DFT results

We ran DFT-r2SCAN on Ti3VMn2C (F-43m, cubic) and found that its largest site-resolved magnetic moment is 3.18 Bohr magnetons, its μ_0M is 0.33 T, its magnitude of the spin polarization at the Fermi level is 48 % and its magnetic energy difference ΔE = E_other − E_FM (lowest-energy other order) is -47 meV per magnetic atom.
We ran r2SCAN+U on Mn2WO5 (P1, triclinic) and found that its largest site-resolved magnetic moment is 4.16 Bohr magnetons, its μ_0M is 0.00 T and its magnetic energy difference ΔE = E_other − E_FM (lowest-energy other order) is -29 meV per magnetic atom.